Calculations on KMgSb in P4/nmm (-3% biaxial strain in the (001) plane, other dimensions held) with PET-OMat-S (machine-learned potential) yield a lowest zone-centre optic mode frequency (negative when imaginary) of 74.48 cm-1.
With PET-OMat-S+D3(BJ) (machine-learned potential), we obtain for Mg$_3$As$_2$ in Pn-3m (+1.6% biaxial strain in the (001) plane) a lowest zone-centre optic mode frequency (negative when imaginary) of -61.23 cm-1.
With PBE+D3(BJ), we obtain for Sb$_2$Te$_3$ in R-3m (+2% biaxial strain in the (0001) plane) a lowest zone-centre optic mode frequency (negative when imaginary) of 52.02 cm-1.
Calculations on Ba$_2$AgSb in Fm-3m with PBEsol yield a lowest zone-centre optic mode frequency (negative when imaginary) of 57.78 cm-1.